DFT results

Compound, Case, Method, Remark, Result
amorphous In-Ga-Zn-O (In:Ga:Zn = 2:1:3), "Zn atom (bonded to 4 O; 3.64 Å from the defect) at an O vacancy (charge 0; the missing O was bonded to 1 Ga and 3 Zn; nearest metals Ga at 1.6 Å, Zn at 1.7 Å, Zn at 1.9 Å, Zn at 2.4 Å and Zn at 3.4 Å)", HSE06 on r2SCAN geometries, such values missed their lab check; a learned potential made the glass, quadrupole coupling C_Q of ⁶⁷Zn 19.2 MHz
amorphous Ga-Zn oxide (Ga:Zn = 2:1), "Zn atom (bonded to 5 O; 2.70 Å from the defect) at interstitial H (charge -1; as a hydroxyl; nearest metals Ga at 2.3 Å, Zn at 2.4 Å, Ga at 2.5 Å, Ga at 2.5 Å and Zn at 2.7 Å)", DFT-r2SCAN, such values missed their lab check; a learned potential made the glass; metals trap two of the electrons; includes a lasting rearrangement of the glass, quadrupole coupling C_Q of ⁶⁷Zn 33.8 MHz; field-gradient asymmetry η 0.38
Ga-Zn-O in the amorphous phase (Ga:Zn at. ratio 1:1), "Zn atom (bonded to 4 O at 1.91 to 1.98 Å), quenched structure 8, no defects", LAK on r2SCAN geometries, such values missed their lab check; a learned potential made the glass, quadrupole coupling C_Q of ⁶⁷Zn 12.0 MHz
In-Zn-O in the amorphous phase (In:Zn at. ratio 1:2), "Zn atom (bonded to 4 O at 1.90 to 2.25 Å), quenched structure 7, no defects", r2SCAN with semicore states, such values missed their lab check; a learned potential made the glass, quadrupole coupling C_Q of ⁶⁷Zn 39.5 MHz
amorphous In-Ga-Zn-O (In:Ga:Zn = 1:3:6), "Zn atom (bonded to 4 O at 1.93 to 2.02 Å) (the higher in coupling of 2 such), quenched structure 7, no defects", LAK on r2SCAN geometries, such values missed their lab check; a learned potential made the glass, quadrupole coupling C_Q of ⁶⁷Zn 16.9 MHz
In-Zn-O in the amorphous phase (In:Zn at. ratio 1:5), "Zn atom (bonded to 4 O; 2.27 Å from the defect) at interstitial H (charge +1; as a hydroxyl; nearest metals Zn at 2.3 Å, Zn at 2.4 Å, Zn at 2.5 Å, Zn at 2.5 Å and Zn at 2.8 Å)", DFT-r2SCAN, "such values missed their lab check; a learned potential made the glass; the sign means little, as η is near 1", quadrupole coupling C_Q of ⁶⁷Zn 16.1 MHz; field-gradient asymmetry η 0.96
In-Zn-O in the amorphous phase (In:Zn at. ratio 2:1), "Zn atom (bonded to 5 O at 1.97 to 2.19 Å), quenched structure 5, no defects", r2SCAN with semicore states, "such values missed their lab check; a learned potential made the glass; the sign means little, as η is near 1", quadrupole coupling C_Q of ⁶⁷Zn 15.0 MHz
amorphous In-Ga-Zn oxide (In:Ga:Zn = 1:3:2), "Zn atom (bonded to 4 O; 2.59 Å from the defect) at interstitial H (charge +1; as a hydroxyl; nearest metals Zn at 2.4 Å, In at 2.5 Å, Zn at 2.6 Å, Ga at 2.8 Å and Zn at 3.5 Å)", HSE06 on r2SCAN geometries, such values missed their lab check; a learned potential made the glass, quadrupole coupling C_Q of ⁶⁷Zn -28.7 MHz
a-InGaZnO₄ obtained at a quenching rate of 3 K ps⁻¹, "Zn atom (bonded to 5 O at 1.97 to 2.21 Å), quenched structure 6, no defects", r2SCAN with semicore states, such values missed their lab check; a learned potential made the glass, quadrupole coupling C_Q of ⁶⁷Zn 12.4 MHz
amorphous In-Ga-Zn-O (In:Ga:Zn = 1:4:1), "Zn atom (bonded to 4 O at 1.87 to 2.26 Å), quenched structure 4, no defects", LAK on r2SCAN geometries, such values missed their lab check; a learned potential made the glass, quadrupole coupling C_Q of ⁶⁷Zn -37.7 MHz
Ga-Zn-O in the amorphous phase (Ga:Zn at. ratio 1:5), "Zn atom (bonded to 4 O; 3.79 Å from the defect) at an O vacancy holding one H (charge -1; as H on metal; the missing O was bonded to 4 Zn; nearest metals Zn at 1.9 Å, Zn at 2.0 Å, Zn at 2.1 Å, Zn at 2.2 Å and Zn at 3.4 Å)", DFT-r2SCAN, "such values missed their lab check; a learned potential made the glass; it may ionize in a larger cell; metals trap two of the electrons, and in HSE06 such forms are almost never as stable as charge +1", quadrupole coupling C_Q of ⁶⁷Zn -10.8 MHz; field-gradient asymmetry η 0.78
In-Zn-O in the amorphous phase (In:Zn at. ratio 1:3), "Zn atom (bonded to 4 O at 1.90 to 2.05 Å) (the lower in coupling of 2 such), quenched structure 6, no defects", LAK on r2SCAN geometries, such values missed their lab check; a learned potential made the glass, quadrupole coupling C_Q of ⁶⁷Zn 17.5 MHz
amorphous In-Zn oxide (In:Zn = 1:1), "Zn atom (bonded to 4 O; 3.26 Å from the defect) at an O vacancy (charge 0; the missing O was bonded to 4 In; nearest metals In at 1.4 Å, In at 2.0 Å, In at 2.4 Å, In at 2.5 Å and Zn at 3.3 Å)", HSE06 on r2SCAN geometries, such values missed their lab check; a learned potential made the glass, quadrupole coupling C_Q of ⁶⁷Zn 17.0 MHz
amorphous In-Ga-Zn oxide (In:Ga:Zn = 3:1:2), "Zn atom (neighbours O at 1.95, 2.02, 2.03 and 2.04 Å; nearest metal Zn at 3.08 Å; 2.2 Å from the defect) at an O vacancy (charge +2; the missing O was bonded to 2 In and 1 Zn; nearest metals Zn at 2.2 Å, In at 2.6 Å, In at 2.6 Å, Zn at 2.9 Å and In at 3.1 Å)", DFT-r2SCAN, such values missed their lab check; a learned potential made the glass, quadrupole coupling C_Q of ⁶⁷Zn 14.1 MHz; field-gradient asymmetry η 0.25
Ga-Zn-O in the amorphous phase (Ga:Zn at. ratio 1:2), "Zn atom (bonded to 4 O; 3.70 Å from the defect) at an O vacancy holding one H (charge -1; as H on metal; the missing O was bonded to 1 Ga and 2 Zn; nearest metals Zn at 1.5 Å, Ga at 1.6 Å, Zn at 1.9 Å, Ga at 3.2 Å and Zn at 3.2 Å)", HSE06 on r2SCAN geometries, "such values missed their lab check; a learned potential made the glass; metals trap two of the electrons, and in HSE06 such forms are almost never as stable as charge +1", quadrupole coupling C_Q of ⁶⁷Zn 19.3 MHz
amorphous In-Ga-Zn-O (In:Ga:Zn = 2:1:2), "Zn atom (bonded to 4 O at 1.91 to 2.03 Å), quenched structure 7, no defects", r2SCAN with semicore states, such values missed their lab check; a learned potential made the glass, quadrupole coupling C_Q of ⁶⁷Zn 29.2 MHz
amorphous In-Ga-Zn oxide (In:Ga:Zn = 5:1:6), "Zn atom (bonded to 3 O; to 4 O without the defect; 3.95 Å from the defect) at interstitial H (charge -1; as a hydroxyl; nearest metals Zn at 2.6 Å, In at 2.7 Å, Ga at 2.8 Å, In at 2.9 Å and In at 2.9 Å)", LAK on r2SCAN geometries, "such values missed their lab check; a learned potential made the glass; it may ionize in a larger cell; metals trap two of the electrons, and in HSE06 such forms are almost never as stable as charge +1", quadrupole coupling C_Q of ⁶⁷Zn 18.4 MHz
amorphous In-Ga-Zn-O (In:Ga:Zn = 3:2:1), "Zn atom (bonded to 5 O; 3.91 Å from the defect) at an O vacancy holding one H (charge -1; as H on metal; the missing O was bonded to 2 In, 1 Ga and 1 Zn; nearest metals Zn at 1.8 Å, Ga at 2.0 Å, In at 2.2 Å, In at 2.6 Å and In at 3.3 Å)", HSE06 on r2SCAN geometries, "such values missed their lab check; a learned potential made the glass; it may ionize in a larger cell; metals trap two of the electrons, and in HSE06 such forms are almost never as stable as charge +1; includes a lasting rearrangement of the glass", quadrupole coupling C_Q of ⁶⁷Zn -10.8 MHz
amorphous In-Ga-Zn oxide (In:Ga:Zn = 4:1:1), "Zn atom (bonded to 5 O; 3.94 Å from the defect) at interstitial H (charge -1; as H on metal; nearest metals Ga at 1.6 Å, In at 2.0 Å, In at 3.1 Å, In at 3.3 Å and In at 3.4 Å)", HSE06 on r2SCAN geometries, such values missed their lab check; a learned potential made the glass; usually not the lowest form at this charge; includes a lasting rearrangement of the glass, quadrupole coupling C_Q of ⁶⁷Zn 16.7 MHz
amorphous In-Ga-Zn-O (In:Ga:Zn = 1:2:1), "Zn atom (bonded to 4 O; 3.85 Å from the defect) at an O vacancy holding one H (charge -1; as H on metal; the missing O was bonded to 1 In, 1 Ga and 1 Zn; nearest metals Ga at 1.8 Å, Zn at 2.1 Å, In at 2.6 Å, Zn at 3.0 Å and Ga at 3.2 Å)", LAK on r2SCAN geometries, "such values missed their lab check; a learned potential made the glass; it may ionize in a larger cell; metals trap two of the electrons, and in HSE06 such forms are almost never as stable as charge +1", quadrupole coupling C_Q of ⁶⁷Zn 25.6 MHz
amorphous In-Ga-Zn-O (In:Ga:Zn = 3:1:1), "Zn atom (bonded to 4 O; 2.35 Å from the defect) at an O vacancy (charge 0; the missing O was bonded to 2 In and 2 Zn; nearest metals In at 1.6 Å, In at 1.8 Å, Zn at 2.3 Å, Zn at 2.5 Å and Zn at 3.2 Å)", HSE06 on r2SCAN geometries, "such values missed their lab check; a learned potential made the glass; includes a lasting rearrangement of the glass; the sign means little, as η is near 1", quadrupole coupling C_Q of ⁶⁷Zn 23.5 MHz
amorphous In-Ga-Zn oxide (In:Ga:Zn = 1:1:4), "Zn atom (neighbours O at 1.83, 2.02, 2.07 and 2.07 Å; nearest metal Zn at 2.60 Å; 2.44 Å from the defect) at interstitial H (charge +1; as a hydroxyl; nearest metals Zn at 2.4 Å, Zn at 2.4 Å, Zn at 2.5 Å, Zn at 2.7 Å and In at 2.7 Å)", DFT-r2SCAN, "such values missed their lab check; a learned potential made the glass; the sign means little, as η is near 1", quadrupole coupling C_Q of ⁶⁷Zn 28.8 MHz; field-gradient asymmetry η 0.96